r2SCAN+rVV10 run on SiO₂ in non-crystalline form, one H2O molecule, at one cell's bottleneck, in a ring of 8 Si and 8 O atoms, centred 2.16 Å from the nearest atom of the undisturbed glass, closest contact H to O 2.00 Å, at the transition state (remark: a learned potential made the glass) finished: rigid-host harmonic ω_max of the guest = 3870 cm^-1, 2nd highest guest harmonic frequency in the frozen-host approximation = 3760 cm^-1, 3rd highest harmonic frequency of the guest (host atoms fixed) = 1600 cm^-1, harmonic vibrational frequency of the guest's 4th highest mode with the glass atoms frozen = 500 cm^-1, harmonic vibrational frequency of the guest's 5th highest mode with the glass atoms frozen = 350 cm^-1, harmonic vibrational frequency of the guest's 6th highest mode with the glass atoms frozen = 320 cm^-1